PBEsol run on rs-AlN with 16.7 cation% Lu, stress-free, one quasi-random Al40Lu8N48 cell (remark: the same calculation in r2SCAN+rVV10 missed its lab check) finished: energy relative to the wurtzite phase = 221.9 meV per formula unit
PBEsol run on planar-constrained hexagonal h-AlN with 4.17% of the cations replaced by Ca and 4.17% by Ti, stress-free, one quasi-random Al44Ca2Ti2N48 cell (remark: not checked against measurements) finished: energy relative to the wurtzite phase = 158.5 meV per formula unit
PBEsol run on B-doped layered hexagonal Al0.67Sc0.33N (2.08% of cation sites, layers held flat), stress-free, one quasi-random Al31Sc16BN48 cell (remark: not checked against measurements) finished: energy relative to the wurtzite phase = 56.6 meV per formula unit
r2SCAN+rVV10 run on rs-ZnO with 25 cation% Ca, stress-free, one quasi-random Zn36Ca12O48 cell (remark: this method missed its lab check) finished: energy relative to the wurtzite phase = 43.3 meV per formula unit
HSE06 on r2SCAN+rVV10 geometries run on planar-constrained hexagonal h-GaN with 33.3% of the cations replaced by Mg and 16.7% by Nb, stress-free, one quasi-random Ga24Mg16Nb8N48 cell (remark: not checked against measurements) finished: energy relative to the wurtzite phase = 126.3 meV per formula unit
LDA run on zincblende Al0.75Sc0.25N with 4.17% B cation substitution, stress-free, one quasi-random Al34Sc12B2N48 cell (remark: not checked against measurements) finished: energy relative to the wurtzite phase = 89.5 meV per formula unit
PBEsol run on AlN:B (layered hexagonal, planarity enforced, 16.7% of cation sites, adjacent (0001) planes filled sequentially), stress-free, Al40B8N48 cell (remark: not checked against measurements) finished: energy relative to the wurtzite phase = 331.6 meV per formula unit
LDA run on rs-GaN with 25 cation% Yb, stress-free, one quasi-random Ga36Yb12N48 cell (remark: the same calculation in r2SCAN+rVV10 missed its lab check) finished: energy relative to the wurtzite phase = 493.0 meV per formula unit
LDA run on halite-structured GaN with a cation-site Mg occupancy of 4.17% and an anion-site O occupancy of 4.17%, stress-free, one quasi-random Ga46Mg2N46O2 cell (remark: the same calculation in r2SCAN+rVV10 missed its lab check) finished: energy relative to the wurtzite phase = 798.9 meV per formula unit
r2SCAN run on zincblende AlN with 83.3% Ga cation substitution, stress-free, one quasi-random Ga40Al8N48 cell (remark: not checked against measurements) finished: energy relative to the wurtzite phase = 16.5 meV per formula unit
LDA run on zinc blende AlN with Li on 16.7% of the cation sites and V on 16.7% of the cation sites, stress-free, one quasi-random Al32Li8V8N48 cell (remark: not checked against measurements; a structure wasn't relaxed in its final electronic state; a structure has almost no gap, so the k-mesh may be too coarse; an electronic state is unsure; sensitive to the k-mesh or electronic state) finished: energy relative to the wurtzite phase = 15.6 meV per formula unit
PBEsol run on zinc blende GaN co-doped with 16.7% Mg and 8.33% Nb on the cation sites, stress-free, one quasi-random Ga36Mg8Nb4N48 cell (remark: not checked against measurements) finished: energy relative to the wurtzite phase = 73.8 meV per formula unit
HSE06 on r2SCAN+rVV10 geometries run on zinc blende AlN with Zn on 2.08% of the cation sites and O on 2.08% of the anion sites, stress-free, one quasi-random Al47ZnN47O cell (remark: not checked against measurements) finished: energy relative to the wurtzite phase = 50.9 meV per formula unit
LDA run on 8.33 cation% In-doped layered hexagonal AlN (buckling suppressed, dopants filling complete columns parallel to c), stress-free, Al44In4N48 cell (remark: not checked against measurements) finished: energy relative to the wurtzite phase = 255.7 meV per formula unit
LDA run on layered hexagonal polymorph of Al0.67Sc0.33N (kept unbuckled) containing 2.08% titanium in its cation sublattice and 2.08% carbon in its anion sublattice, stress-free, one quasi-random Al31Sc16TiCN47 cell (remark: not checked against measurements) finished: energy relative to the wurtzite phase = 26.6 meV per formula unit
HSE06 on r2SCAN+rVV10 geometries run on Y-doped layered hexagonal AlN (8.33% of cation sites, layers held flat), stress-free, one quasi-random Al44Y4N48 cell (remark: not checked against measurements) finished: energy relative to the wurtzite phase = 211.8 meV per formula unit
r2SCAN+rVV10 run on rock salt GaN with Zn on 16.7% of the cation sites and Ti on 16.7% of the cation sites, stress-free, one quasi-random Ga32Zn8Ti8N48 cell (remark: this method missed its lab check) finished: energy relative to the wurtzite phase = 574.1 meV per formula unit
HSE06 on r2SCAN+rVV10 geometries run on zinc blende AlN with Zn on 4.17% of the cation sites and Zr on 4.17% of the cation sites, stress-free, one quasi-random Al44Zn2Zr2N48 cell (remark: not checked against measurements) finished: energy relative to the wurtzite phase = 65.6 meV per formula unit
r2SCAN+rVV10 run on layered hexagonal (held flat) GaN with Zn on 12.5% of the cation sites and Mo on 4.17% of the cation sites, stress-free, one quasi-random Ga40Zn6Mo2N48 cell (remark: not checked against measurements) finished: energy relative to the wurtzite phase = 365.4 meV per formula unit
LDA run on GaN:Zr with compensating cation vacancies, layered hexagonal with the layers fixed flat, cation-site fractions 6.25% Zr and 2.08% vacant, stress-free, one quasi-random Ga44Zr3N48 cell (remark: not checked against measurements) finished: energy relative to the wurtzite phase = 374.2 meV per formula unit
LDA run on zincblende AlN with 4.17% Gd cation substitution, stress-free, one quasi-random Al46Gd2N48 cell (remark: not checked against measurements) finished: energy relative to the wurtzite phase = 51.2 meV per formula unit
LDA run on layered hexagonal (held flat) AlN with La on 8.33% of the cation sites, stress-free, one quasi-random Al44La4N48 cell (remark: not checked against measurements) finished: energy relative to the wurtzite phase = 229.8 meV per formula unit
LDA run on layered hexagonal (held flat) GaN with Mg on 8.33% of the cation sites and Zr on 8.33% of the cation sites, stress-free, one quasi-random Ga40Mg4Zr4N48 cell (remark: not checked against measurements) finished: energy relative to the wurtzite phase = 330.2 meV per formula unit
r2SCAN run on rs-GaN with 20.8 cation% Sc, stress-free, one quasi-random Ga38Sc10N48 cell (remark: the same calculation in r2SCAN+rVV10 missed its lab check) finished: energy relative to the wurtzite phase = 588.7 meV per formula unit
PBEsol run on rock salt AlN with Y on 16.7% of the cation sites, stress-free, one quasi-random Al40Y8N48 cell (remark: the same calculation in r2SCAN+rVV10 missed its lab check) finished: energy relative to the wurtzite phase = 264.9 meV per formula unit
r2SCAN+rVV10 run on planar-constrained hexagonal h-AlN with 25% of the cations replaced by Zn and 25% by Zr, stress-free, one quasi-random Al24Zn12Zr12N48 cell (remark: not checked against measurements) finished: energy relative to the wurtzite phase = 123.6 meV per formula unit
r2SCAN run on zincblende GaN with 8.33% B cation substitution, stress-free, one quasi-random Ga44B4N48 cell (remark: not checked against measurements) finished: energy relative to the wurtzite phase = 11.3 meV per formula unit
LDA run on zinc blende AlN co-doped with 25% Mg and 25% Ti on the cation sites, stress-free, one quasi-random Al24Mg12Ti12N48 cell (remark: not checked against measurements) finished: energy relative to the wurtzite phase = 81.4 meV per formula unit
RPA@r2SCAN on r2SCAN+rVV10 geometries run on layered hexagonal (held flat) ZnO, stress-free (remark: not checked against measurements) finished: energy relative to the wurtzite phase = 106.7 meV per formula unit
r2SCAN run on Mg/Ti co-doped rocksalt GaN with 25% Mg and 25% Ti on the cation sites, stress-free, one quasi-random Ga24Mg12Ti12N48 cell (remark: the same calculation in r2SCAN+rVV10 missed its lab check) finished: energy relative to the wurtzite phase = 303.3 meV per formula unit
HSE06 on r2SCAN+rVV10 geometries run on zinc blende GaN co-doped with 4.17% Zn and 4.17% Si on the cation sites, stress-free, one quasi-random Ga44Zn2Si2N48 cell (remark: not checked against measurements) finished: energy relative to the wurtzite phase = 23.5 meV per formula unit
LDA run on rs-Ga0.75Sc0.25N with 4.17 cation% Gd, stress-free, one quasi-random Ga34Sc12Gd2N48 cell (remark: the same calculation in r2SCAN+rVV10 missed its lab check) finished: energy relative to the wurtzite phase = 425.6 meV per formula unit